Calculated properties

the reaction CH3C(CH2)OH* → CH3C(CH)OH* + H* on Rh(111); RPBE//rev-vdW-DF2 (remark: not checked against measurements); reaction energy (each species adsorbed separately): -0.09 eV
the reaction cyclo[C(CHCH3)CCHCHCH]* + O* → cyclo[C(CHCH2)CCHCHCH]* + OH* on Ru(10-15); RPBE//rev-vdW-DF2 (remark: not checked against measurements); reaction energy (each species adsorbed separately): -0.19 eV
reaction Si2* → 2 Si* on Si-terminated tetragonal WSi2(112); rev-vdW-DF2 (remark: not checked against measurements; the surface itself rearranges); reaction energy (each species adsorbed separately): 0.19 eV
loss of one Cl atom from adsorbed SiCl3N(CH3)2 to the surface, forming SiCl2N(CH3)2* and Cl*, on Si-terminated TiSi2 (C54) (111); rev-vdW-DF2 (remark: not checked against measurements); reaction energy (each species adsorbed separately): -0.85 eV
CH3C(N)NCH(CH2)CH2(ads) → CH3C(N)NCH(CH)CH2(ads) + H(ads) on CoAl(110) with mixed Al/Co termination; optB88-vdW//rev-vdW-DF2 (remark: not checked against measurements); reaction energy (each species adsorbed separately): -0.10 eV
bare Mo(110), reaction [C4H7O]* + Mo(CO)6 → [C4H7O]Mo(CO)5* + CO at a full inhibitor layer of butanal (bound by butanal → C4H7O* + ½ H2; 5.9 per nm²), less one molecule per cell,, 1.54 nm² cell; rev-vdW-DF2//r2SCAN+rVV10 (remark: not checked against measurements); reaction energy (from the separated reactants to the adsorbed products): 2.24 eV
reaction BC* → B* + C* on Ru/Si-terminated CsCl-type RuSi(110); r2SCAN+rVV10//rev-vdW-DF2 (remark: not checked against measurements; the surface itself rearranges); reaction energy (each species adsorbed separately): 0.52 eV
CH3C* → CH2C* + H* step on the Al-terminated γ-TiAl(110) slab; rev-vdW-DF2 (remark: not checked against measurements); reaction energy (each species adsorbed separately): 0.00 eV